Calculated properties

With PET-MAD-S 1.6 (machine-learned potential), we obtain for TaNbN (space group P1) a cell volume per atom of 13 Å3/atom. Calculations on a (100)-oriented surface of CoFe (space group Cmmm, #65) (film thickness 7.0 Å) with LDA yield a work function φ of 3.7 eV. Calculations on Al2Ga4P3As3 (space group Cm, #8) with GFN1-xTB (tight binding) yield an arithmetic mean of the Voigt and Reuss shear moduli of 32.55 GPa, an E_Hill of 82.57 GPa, a maximum zone-centre phonon frequency ω_max of the modelled cell of 386.8 cm-1, a mixing enthalpy with respect to P3m1 Ga2PAs and P3m1 Al2PAs of -34.41 meV per atom, a ν_H of 0.269 and an empirically predicted hardness H_V of 4.914 GPa. With PET-MAD-S 1.6 (machine-learned potential), we obtain for a (11-20)-oriented surface of TiCu (space group P-6m2, #187) (film thickness 4.1 Å) a surface energy σ of 1.8 J/m^2.